First-principles data

formula & space group & expt. & functional & G-modulus [GPa] & E-modulus [GPa] \\
\hline
suanite (Mg2B2O5) & - & Mg2B2O5 (phase not stated): Young's modulus = 264.6 GPa (single crystal, whisker, along its axis) & r²SCAN & 66 & 168 \\
BaUO4 & Pbcm & - & r²SCAN & 41 & 108 \\
Y2MgSe4 spinel & - & - & r²SCAN & 21 & 57 \\
ordered BeTe0.75S0.25 & #115 & - & r²SCAN+rVV10 & 47 & 115 \\
ordered Bi2Te2.5Se0.5 & #12 & - & r²SCAN+rVV10 & 18 & 45 \\
KHf3Te6 & #12 & - & r²SCAN & 12 & 30 \\
BaIn2P2 & P21/m & - & r²SCAN & 29 & 71 \\
CuAlP2S6 & #146 & - & r²SCAN+rVV10 & 23 & 57 \\
Sc5ZrN4 & C2/m & - & r²SCAN & 108 & 262 \\
MgCd2Se3 & #36 & - & r²SCAN+rVV10 & 15 & 41 \\
RbVO3 & #57 & - & r²SCAN+rVV10 & 16 & 41 \\
Mn4C & #221 & - & r²SCAN & 94 & 215 \\
Mg4Te3S & Pmm2 & - & r²SCAN+rVV10 & 15 & 40 \\
Sc2SiS & #63 & - & r²SCAN & 71 & 173 \\
inverse Heusler Co2FeAl & F-43m & - & r²SCAN & 48 & 130 \\
Nb5N6 & #193 & - & r²SCAN & 166 & 419 \\
gamma-Nb4N3 & #139 & - & r²SCAN & 157 & 401 \\
GeVO(PO4) & #2 & - & r²SCAN+U & 46 & 101 \\
BaInAlTe4 & P4/nbm & - & r²SCAN & 13 & 32 \\
L12 TiPd3 & - & - & r²SCAN & 93 & 241 \\
LaRhS3 & #62 & - & r²SCAN+rVV10 & 49 & 127 \\
Sc2ZrAg & #225 & - & DFT-LDA & 21 & 59 \\
Li3BiO4 & #62 & - & r²SCAN & 25 & 66 \\
ScP3O9 & #9 & - & r²SCAN & 42 & 97 \\